{"compound": "clean a-InGaZnO4 slab", "system": "surface Ga atom (bonded to 4 O, and to Cl of the adsorbate; 2.1 Å below the adsorbate-free surface's top heavy atom) beside intact adsorbed TiCl4, surface concentration Γ = 0.86 nm⁻²", "method": "r²SCAN ΔSCF on r²SCAN+rVV10 geometries", "remark": "its lab check passed, but had no case like this; one small patch, and a learned potential made the glass", "XPS chemical shift of Ga 2p3/2 from the substrate component [eV]": 0.58, "initial-state contribution to the Ga 2p3/2 core-level shift relative to the substrate peak [eV]": 0.45, "core-hole screening contribution to the Ga 2p3/2 BE shift relative to the substrate signal [eV]": 0.13}